First-principles data

| Formula | Symmetry | System | Method | Remark | Result |
|---|---|---|---|---|---|
| (0 0 1) Ba$_{2}$IrO$_{3}$ surface | Immm | - | r2SCAN | - | surface energy σ 0.6 J m-2 |
| ThCu2P2 | P-3m1 | (10-11) surface, slab: large | the study of adsorption in HSE06+D4 (starting from r2SCAN's structures) | at this coverage | HSE06+D4 adsorption energy of hydrogen 0.92 eV |
| ErRh₄Ge₆ | #121 | - | r2SCAN | - | ΔE$_{f}$ -0.6 eV atom⁻¹ |
| Ce2NdNi9 | R-3m | - | r2SCAN | - | ΔE$_{f}$ -0.3 eV atom⁻¹ |